crystal; symmetry; method; calculated E_g (direct) [eV]; calculated energy gap including spin-orbit interaction [eV]; calculated E_g^dir (with SOC) [eV]
C4H14Br4N2Pb; P-1; HSE06; 3.25; 2.43; 2.43